First-principles data

When BiSbSeTe2 (Imm2) is calculated with r2SCAN+D3(BJ) (remark: doubtful: it includes the strain energy of another functional's geometry), the formation enthalpy is -0.03 eV atom⁻¹.

When hexagonal NbReS$_2$Se$_2$ (#187) is calculated with rev-vdW-DF2, the formation enthalpy is -0.70 eV atom⁻¹.

We ran DFT (LDA) on orthorhombic GaSc$_2$BN$_4$ (#25) (remark: doubtful: it includes the strain energy of another functional's geometry) and found that its formation enthalpy is -0.67 eV atom⁻¹.

We ran DFT-PBEsol on orthorhombic ScTaGa$_2$As$_2$ (#22) and found that its formation enthalpy is -0.48 eV atom⁻¹.

We ran DFT (LDA) on Mg3Zn5O8 (C2) (remark: doubtful: it includes the strain energy of another functional's geometry) and found that its formation enthalpy is -2.10 eV atom⁻¹.

When CrNi4 (I4/m) is calculated with DFT-PBEsol, the formation enthalpy is -0.03 eV atom⁻¹.

We ran PW91 on Pb2CaTa3O9 (P4/mmm) (remark: doubtful: it includes the strain energy of another functional's geometry) and found that its formation enthalpy is -2.39 eV atom⁻¹.

When tetragonal GeSb$_2$S$_4$ (#119) is calculated with DFT-r2SCAN, the formation enthalpy is -0.16 eV atom⁻¹.

When rhombohedral ordered Ga$_{0.5}$In$_{0.5}$As$_{0.5}$Sb$_{0.5}$ (#160) is calculated with DFT (LDA), the formation enthalpy is -0.19 eV atom⁻¹.

We ran SCAN on monoclinic Pb$_2$Bi$_2$O$_5$ (#14) (remark: doubtful: it includes the strain energy of another functional's geometry) and found that its formation enthalpy is -1.14 eV atom⁻¹.

When tetragonal ordered W$_{0.5}$Mo$_{0.5}$O$_3$ (#103) is calculated with DFT-PBEsol, the formation enthalpy is -2.08 eV atom⁻¹.

When SmB₅P (#99) is calculated with SevenNet-0 (machine-learned potential), the formation enthalpy is -0.40 eV atom⁻¹.

When hexagonal BiTaP$_2$Cl$_2$ (#187) is calculated with DFT (LDA), the formation enthalpy is -0.06 eV atom⁻¹.

When tetragonal KNaMgF$_4$ (#107) is calculated with DFT-PBEsol, the formation enthalpy is -3.06 eV atom⁻¹.

We ran DFT-PBE on monoclinic Ge$_2$Sn$_5$C$_5$ (#8) and found that its formation enthalpy is 0.82 eV atom⁻¹.

We ran DFT-r2SCAN on trigonal Mg$_6$S$_5$Se (#156) (remark: doubtful: it includes the strain energy of another functional's geometry) and found that its formation enthalpy is -1.62 eV atom⁻¹.